First-principles data

* SiH3N(CH3)2 on the Si/Ti-terminated (0001) surface of Ti5Si3: rev-vdW-DF2 (remark: the program warned about an electronic state) shortest bond from adsorbate N to surface Ti 2.21 Å, shortest bond from adsorbate Si to surface Ti 2.58 Å, shortest bond from adsorbate H to surface Ti 1.85 Å, C-N bond length within the adsorbate 1.49 Å, N-Si bond length within the adsorbate 1.86 Å, longest Si-H bond length within the adsorbate 1.66 Å